VReTe4 [P-6m2], at 0.5 GPa | HSEsol | maximum atom-resolved spin moment: 1.781 μ_B
NbTi3O8 (niobium titanium oxide) [C2/m], +2.4% [100] uniaxial strain | LDA | maximum atom-resolved spin moment: 0.000 μ_B
Co10As4P [R-3m] | GGA-PBE | maximum atom-resolved spin moment: 0.000 μ_B
MnI2 (manganese iodide) [C2/m], -0.8% [010] uniaxial strain | SCAN | maximum atom-resolved spin moment: 4.450 μ_B [experimental value: unstrained MnI2 (trigonal, P-3m1): ordered moment = 4.6 μB (for Mn, 1.3 K)]
BeGd3CrS7 (beryllium gadolinium chromium sulfide) [P6_3] | PBE+U | maximum atom-resolved spin moment: 6.860 μ_B
NbTiS4, sheet, on the lattice of NbWS4 | RPBE | maximum atom-resolved spin moment: 0.302 μ_B
NaFeO2 (sodium iron oxide) [P4_12_12], relaxed from P41212 | SCAN (remark: not the ground state) | maximum atom-resolved spin moment: 4.084 μ_B [experimental value: NaFeO2 (β, Pna21): ordered moment = 4.2 μB (for Fe, 290 K)]
MnFe2O4 [F-43m], on the lattice of MnAl2O4 | HSE | maximum atom-resolved spin moment: 3.916 μ_B [experimental value: unstrained MnFe2O4 (spinel, Fd-3m): ordered moment = 4.6 μB (for Mn, 4.2 K, tetrahedral A site, neutron diffraction)]
Fe4CoGeC2 [I4/mcm] | GGA-PBE | maximum atom-resolved spin moment: 1.200 μ_B
K2NaFeF6 [Fm-3m] | r²SCAN | maximum atom-resolved spin moment: 4.280 μ_B
Mn-Os-Ru-Sn compound Mn7OsRu8Sn8 [I4/mmm] | GGA-PBE | maximum atom-resolved spin moment: 3.460 μ_B
Sc-Os-Co-Ga compound Sc2OsCo2Ga10 [P4/mbm] | GGA-PBE | maximum atom-resolved spin moment: 0.000 μ_B